Calculated properties

Compound	System	Functional	Remark	Segregation energy from an interstitial site in bulk CuAl2 (negative if bound) (most stable site) [eV]
B interstitial at the metastable configuration of the coincidence-lattice interface between Al-terminated θ-CuAl2(001) and N-terminated WC-type TaN(0001)	one solute per 1.08 nm² of interface, lattice-matched at 3:15 surface cells with a 15° twist, mismatch strain of 0.1% and -3.7% taken up by TaN	PBEsol	not checked against measurements; an idealized interface, with no sites tried inside the TaN; the clean interface may be only metastable; a lower structure may exist	-0.63